Calculated properties

formula, system, method, remark, result
NH₂-functionalized reconstructed α-cristobalite SiO₂(101) after replacing 0.6 NH₂ per square nanometre with F, 1.63 nm² slab cell, r2SCAN+rVV10, "from a provisional projection; the surface is metastable, as it has a lower form", "ICOHP_avg,before of retained Si–O back bonds for surface Si that ends up bonded to 1 added F -8.86 eV; final-state average ICOHP of the unbroken back bonds to O of surface Si atoms having 1 added F neighbours -9.16 eV"
"hydroxylated monoclinic ZrO2(001), with 7.5 bridging OH per nm², after adsorbing 0.9 HF per nm²", 1.07 nm² cell, r2SCAN+rVV10, from a provisional projection, "ICOHP_avg,before of retained Zr–O back bonds for surface Zr that ends up bonded to 1 added F -4.60 eV; final-state average ICOHP of the unbroken back bonds to O of surface Zr atoms having 1 added F neighbours -3.89 eV"
originally unterminated anatase TiO₂(001) in which 7.0 oxygen atoms per nm² have each been exchanged for 2 chlorine, 1.28 nm² slab cell, r2SCAN+rVV10, "a rebuilt layer, which a real surface needn't reach; from a provisional projection; the starting surface has a lower form", average ICOHP of uncleaved titanium–oxygen back bonds before the surface is modified (raised surface Ti with 3 added Cl attached) -2.69 eV; mean ICOHP of unbroken Ti–O backbonds after surface modification (lifted surface Ti bound to 3 added Cl) -6.35 eV
initially clean TiO₂-ended tetragonal SrTiO₃(001) slab in which 7.4 O nm⁻² have each been replaced by 2 Cl, 1.21 nm² slab cell, r2SCAN+rVV10, "a rebuilt layer, which a real surface needn't reach; from a provisional projection", average ICOHP of uncleaved titanium–oxygen back bonds before the surface is modified (raised surface Ti with 3 added Cl attached) -4.58 eV; mean ICOHP of unbroken Ti–O backbonds after surface modification (lifted surface Ti bound to 3 added Cl) -6.93 eV